{"formula": "trigonal GdYCBr2", "sg": "P3m1", "case": "155Gd Mössbauer effect", "xc": "r2SCAN+rVV10", "Gd isomer shift relative to the SmPd3 source [mm/s]": 0.43, "e²qQ for Gd [mm/s]": 0.33, "principal component of the electric field gradient at the gadolinium site [×10²¹ V/m²]": 0.76, "gadolinium electric field gradient (EFG) asymmetry parameter": 0.00}